LDA run on LuRbTe2 [P63/mmc, No. 194] finished: formation energy = -1.3 eV per atom
revTPSS run on IrCu [Pm-3m] (remark: doubtful: it includes the strain energy of another functional's geometry) finished: formation energy = 0.3 eV per atom
r²SCAN run on MoNbHf4N6 [Amm2, No. 38] finished: formation energy = -1.5 eV per atom
LDA run on Au3Cu2La2 [C2/m, No. 12] (remark: doubtful: it includes the strain energy of another functional's geometry) finished: formation energy = -0.5 eV per atom
HSE06 run on Cd3BeS2Se2 [R3m, No. 160] finished: formation energy = -0.7 eV per atom
SevenNet-l3i5 (machine-learned potential) run on CuCo4Ti [F-43m, No. 216] finished: formation energy = -0.1 eV per atom
MS2 run on ordered Ba0.75Ca0.25Se [P4/mmm, No. 123] (remark: doubtful: it includes the strain energy of another functional's geometry) finished: formation energy = -2.1 eV per atom
HSE06 run on Zn3FeLu4 [P4/mmm, No. 123] finished: formation energy = -0.1 eV per atom
PBEsol run on MgPb5Se6 [C2/m, No. 12] finished: formation energy = -0.6 eV per atom
optB88-vdW run on TaHf3S5Te3 [P3m1, No. 156] finished: formation energy = -1.3 eV per atom
r2SCAN+SOC run on Bi2ThLi2 [P-3m1, No. 164] finished: formation energy = -0.7 eV per atom
SevenNet-0 (machine-learned potential) run on AlCuNiTi [P-3m1, No. 164] finished: formation energy = -0.5 eV per atom
HSE06 run on MoPd5 [Cmmm] finished: formation energy = -0.1 eV per atom
r²SCAN run on Ba3Te2O9 [R-3m] finished: formation energy = -2.2 eV per atom
PBEsol run on In3Rh2Ti3 [P-62m, No. 189] finished: formation energy = -0.5 eV per atom
OFR2 run on Hf2C [P-3m1, No. 164] finished: formation energy = -0.8 eV per atom
PET-OMat-S (machine-learned potential) run on BeCd2Mg3Se6 [P3m1, No. 156] finished: formation energy = -0.9 eV per atom
LDA run on V4C2InSn [P-6m2, No. 187] (remark: doubtful: it includes the strain energy of another functional's geometry) finished: formation energy = -0.4 eV per atom
r²SCAN run on AlMg2 [Pnma, No. 62] finished: formation energy = 0.0 eV per atom
r²SCAN run on Pt4ScBa3 [P4/mmm, No. 123] finished: formation energy = -0.8 eV per atom
TM run on Al3Pd2Hf3 [P-62m, No. 189] (remark: doubtful: it includes the strain energy of another functional's geometry) finished: formation energy = -0.5 eV per atom
r²SCAN run on Ga2YbP2 [P-3m1, No. 164] finished: formation energy = -0.6 eV per atom
PBEsol run on Sr4Ga6O12S [I-43m] finished: formation energy = -2.3 eV per atom
SevenNet-0 (machine-learned potential) run on CdPd2Y3 [P4/mmm, No. 123] finished: formation energy = -0.7 eV per atom
TM run on C18H10I2O2S2 [P21/c] (remark: doubtful: it includes the strain energy of another functional's geometry) finished: formation energy = -0.1 eV per atom
HSE06 run on SnMg6O8 [Fm-3m, No. 225] finished: formation energy = -2.6 eV per atom
mBEEF run on Mn2FeNi3 [P4/mmm] (remark: doubtful: it includes the strain energy of another functional's geometry) finished: formation energy = 0.0 eV per atom
PET-MAD-S 1.6 (machine-learned potential) run on TcCs2F6 [P-3m1, No. 164] finished: formation energy = -2.7 eV per atom
r²SCAN run on PtLaSbO6 [P312, No. 149] finished: formation energy = -2.0 eV per atom
r2SCAN+D3(BJ) run on C2H3N5O2 [P212121, No. 19] (remark: doubtful: it includes the strain energy of another functional's geometry) finished: formation energy = 0.0 eV per atom
r²SCAN run on AlCu8 [I4/mmm, No. 139] finished: formation energy = -0.1 eV per atom
r²SCAN run on Li2AgPSe4 [I-42m, No. 121] finished: formation energy = -0.7 eV per atom